Computed values

interstitial Pt in amorphous Mo$_{2}$C, optimized from starting points in the largest free-volume pockets, avg. over sites by r²SCAN (remark: a learned potential made the glass) -> Bader charge of Pt at the saddle point of the lowest-barrier hop -0.97 e, QTAIM atomic volume of Pt at the saddle point of the hop with the smallest migration barrier 19.4 Å^3, μ(Pt) at the saddle point, lowest-barrier hop 0 Bohr magnetons, distance from Pt to its nearest atom at the easiest hop's saddle 2.37 Å
RhAl (space group Pm$\bar{3}$m), vacancy-assisted Pt migration, Rh-site substitutional–vacancy pair, vacancy also on the Rh site by r²SCAN -> Bader charge on Pt in the most stable configuration -2.83 e, magnetic moment of the platinum atom in the minimum-energy configuration 0 Bohr magnetons, ΔV$_{rel}$ (ground state) -2.0 Å^3, shortest Pt–Al interatomic distance in the most stable configuration 2.59 Å, shortest Pt–Rh interatomic distance in the most stable configuration 2.97 Å
interstitial Pt in amorphous Ru$_{50}$Ta$_{50}$, optimized from starting points in the largest free-volume pockets, avg. over sites by r²SCAN (remark: a learned potential made the glass) -> atoms-in-molecules (AIM) charge on Pt in its relaxed site -1.34 e, Bader volume of Pt at rest 19.5 Å^3, Pt magmom, relaxed site 0 Bohr magnetons, minimum interatomic distance to Pt at its resting site 2.56 Å
Pt on W's site in amorphous W4N, mean over sites by r²SCAN (remark: a learned potential made the glass) -> Pt Bader charge -1.22 e, volume of the Bader basin of Pt 19.3 Å^3, local magnetic moment of Pt 0 Bohr magnetons, d$_{min}$(Pt–X), X = any neighbouring atom 2.50 Å
VN (space group P$\bar{6}$m2), Pt$_{\mathrm{i}}$ migration by r²SCAN -> Bader atomic charge of platinum in the transition-state configuration -0.17 e, magnetic moment of Pt at the transition state 0 Bohr magnetons, defect relaxation volume in the saddle-point configuration 27.2 Å^3, closest Pt-N contact in the saddle-point configuration 1.83 Å, closest Pt-V contact in the saddle-point configuration 2.11 Å
WN (space group Pm$\bar{3}$m), Pt at the W position (Pt$_{\mathrm{W}}$) by r²SCAN -> net Bader charge of platinum 0.42 e, magnetic moment on the Pt atom 0 Bohr magnetons, defect relaxation volume -0.2 Å^3, minimum Pt-N distance 2.07 Å
Pt substituted at the Ta position in non-crystalline Ta$_{4}$N, mean across local environments, one per site by r²SCAN (remark: a learned potential made the glass) -> Pt Bader charge -1.52 e, volume of the Bader basin of Pt 22.0 Å^3, local magnetic moment of Pt 0 Bohr magnetons, d$_{min}$(Pt–X), X = any neighbouring atom 2.43 Å
TiSi$_{2}$ (space group Cmcm), interstitial Pt (Pt$_{\mathrm{i}}$) by r²SCAN -> net Bader charge of platinum -3.29 e, magnetic moment on the Pt atom 0 Bohr magnetons, defect relaxation volume 27.5 Å^3, minimum Pt-Si distance 2.25 Å, minimum Pt-Ti distance 2.79 Å
clean Pt(111), surface Pt atom (bonded to 9 Pt, and to Co of the adsorbate; level with the adsorbate-free surface's top heavy atom) beside the adsorbed product of the step CoCp(CO)2 → Co(C5H5)(CO)* + CO*, adsorbed at an areal density of 0.94/nm² by r2SCAN on r2SCAN+rVV10 geometries (remark: not fully relaxed in its magnetic state; the product may have lower forms) -> ground-state QTAIM charge of Pt -0.13 e, Bader charge on Pt in the core-hole state, including the charge of the hole -0.08 e
Ta$_{4}$N$_{3}$ (space group I4/mmm), Pt$_{\mathrm{i}}$ migration, vacancy-ordered rock-salt structure by r²SCAN -> Bader charge on Pt in the most stable configuration -1.48 e, magnetic moment of the platinum atom in the minimum-energy configuration 0 Bohr magnetons, ΔV$_{rel}$ (ground state) 18.2 Å^3, shortest Pt–Ta interatomic distance in the most stable configuration 2.40 Å, shortest Pt–N interatomic distance in the most stable configuration 3.08 Å
NiSi (space group Pnma), added Pt atom, having taken the site of one Ni, which it pushed off by r²SCAN -> net Bader charge of platinum -1.33 e, magnetic moment on the Pt atom 0 Bohr magnetons, defect relaxation volume 19.5 Å^3, minimum Pt-Si distance 2.35 Å, minimum Pt-Ni distance 2.54 Å